## W on Ga's site with added H near the interface of amorphous Al2O3 on β-Ga2O3(-201), β-Ga2O3, d = 2.3 Å from interface 1
TASK results
remark: one site in one model; shallow levels aren't counted; the passivant doesn't stay bonded at the defect; its depth differs with its charge
stable charge with the Fermi level at the VBM of β-Ga2O3: 4 e
stable charge with the Fermi level at the CBM of β-Ga2O3: 0.00 e